## aqueous conversion of [Fe(C2H3O2)(H2O)5]²⁺ (octahedral, sextet, ligand bound by 1 carboxyl O) to [Fe(C2H4O2)(OH)(H2O)4]²⁺ (octahedral, sextet, ligand bound by 1 carboxyl O, protonated at carboxyl O), balanced by liquid water; ligand, in any protonation state: acetate
r2SCAN-D4/SMD//B3LYP-D4 with no outer waters results
remark: not checked against measurements
standard free energy change ΔG° at 25 °C: 1.2 kJ mol⁻¹